Computed values

| crystal | system | method | result | expt. |
|---|---|---|---|---|
| CsCl-type TiCu | - | DFT-PBEsol | unit-cell edge length a 3.036 angstrom; volumetric mass density 6.614 g/cm³; avg. NN distance r_NN 2.629 angstrom | TiCu (amorphous): density = 6.25 g/cm³ |
| diamond-cubic germanium | at 1.5 GPa | DFT (LDA) | calculated E_gap 0.17 eV | - |